Computed values

When Al4PAs3 (space group Pmm2, no. 25) (-2.4% biaxial strain in the (001) plane) is calculated with DFT-PBEsol, the calculated band-gap energy is 0.96 eV.